- NH2-terminated α-cristobalite SiO2(101) (4.9 NH2/nm²), reaction Ru(tmm)(CO)3 → Ru(tmm)(CO)2* + CO (Ru(tmm)(CO)3 = tricarbonyl(trimethylenemethane)ruthenium), surface cell area 1.63 nm², p = 10 Pa: transition-state theory on ωB97M-V//r2SCAN+rVV10 (remark: r2SCAN+rVV10 missed its lab check on sticking probabilities; a lower path may exist; the slab has a lower form; the surface is metastable, as it has a lower form) log10 of the net rate per site in s⁻¹ at 150 °C, for this reaction in the absence of competing ones -11.8, log10 of the net rate per site in s⁻¹ at 250 °C, for this reaction in the absence of competing ones -9.6, log10 of the net rate per site in s⁻¹ at 350 °C, for this reaction in the absence of competing ones -8.0, log10 of the net rate per site in s⁻¹ at 450 °C, for this reaction in the absence of competing ones -6.9
- amorphous HfO2 with 6.7 OH per nm², reaction Hf(NMe2)4 → HfC8H24N4(H)* (in which the surface's O-H bond parts, with what it took from the surface in brackets; Hf(NMe2)4 = tetrakis(dimethylamido)hafnium) at a full inhibitor layer of butanoic acid (bound by nPrCOOH + OH* → C4H7O2* + H2O; 5.0 per nm²), less one molecule per cell,, 1.19 nm² cell, gas at 10 Pa: transition-state theory on rev-vdW-DF2//r2SCAN+rVV10 (remark: not checked against measurements; a product has no bond to the surface, and might desorb; one patch of a glass that a learned potential made; the product can fall back, so it assumes a further step that takes 1 s; with estimated vibrations) log10 of the net rate per site in s⁻¹ at 150 °C, for this reaction in the absence of competing ones -23.8, log10 of the net rate per site in s⁻¹ at 250 °C, for this reaction in the absence of competing ones -23.2, log10 of the net rate per site in s⁻¹ at 350 °C, for this reaction in the absence of competing ones -22.8
- TiN (100), bare, reaction NiCp2 → C10H9Ni* + H* (by C-H scission, with the H going to the surface's N; NiCp2 = bis(cyclopentadienyl)nickel), surface cell area 1.16 nm², p = 10 Pa: transition-state theory on optB88-vdW//r2SCAN+rVV10 (remark: r2SCAN+rVV10 missed its lab check on sticking probabilities; a higher saddle may lie on the way; a lower path may exist; the adsorbed molecule has a nearly broken bond; the product can fall back, so it assumes a further step that takes 1 s; with estimated vibrations) log10 of the net rate per site in s⁻¹ at 150 °C, for this reaction in the absence of competing ones -11.0, log10 of the net rate per site in s⁻¹ at 250 °C, for this reaction in the absence of competing ones -8.9, log10 of the net rate per site in s⁻¹ at 350 °C, for this reaction in the absence of competing ones -7.5, log10 of the net rate per site in s⁻¹ at 450 °C, for this reaction in the absence of competing ones -6.4
- Cu (111), bare, reaction [C4H9S]* + RuCpEt(CO)2 → Et* + [C4H9S]Ru(C5H5)(CO)2 (RuCpEt(CO)2 = dicarbonyl(cyclopentadienyl)(ethyl)ruthenium) at a full inhibitor layer of butanethiol (bound by BuSH → C4H9S* + ½ H2; 6.1 per nm²), surface cell area 1.48 nm², p = 10 Pa: transition-state theory on rev-vdW-DF2//r2SCAN+rVV10 (remark: not checked against measurements; a surface atom is drawn up, over an unknown barrier; an inhibitor lifts off the surface, over an unknown barrier; from a constrained structure, not a true saddle; the final products' energy is unknown; with estimated vibrations) log10 of the net rate per site in s⁻¹ at 150 °C, for this reaction in the absence of competing ones -57.0, log10 of the net rate per site in s⁻¹ at 250 °C, for this reaction in the absence of competing ones -46.5, log10 of the net rate per site in s⁻¹ at 350 °C, for this reaction in the absence of competing ones -39.3
- Ru (0001), bare, reaction [C9H21NO3Si]H* + Ru(EtCp)2 → [C9H21NO3Si]Ru(EtCp)* + EtCpH (Ru(EtCp)2 = bis(ethylcyclopentadienyl)ruthenium) at a full inhibitor layer of (3-aminopropyl)triethoxysilane (bound by APTES → SiC9H22NO3* + ½ H2; 1.3 per nm²), surface cell area 1.57 nm², p = 10 Pa: transition-state theory on r2SCAN+rVV10 (remark: not checked against measurements; from a constrained structure, not a true saddle; the final products' energy is unknown; with estimated vibrations) log10 of the net rate per site in s⁻¹ at 150 °C, for this reaction in the absence of competing ones -21.0, log10 of the net rate per site in s⁻¹ at 250 °C, for this reaction in the absence of competing ones -17.3, log10 of the net rate per site in s⁻¹ at 350 °C, for this reaction in the absence of competing ones -14.8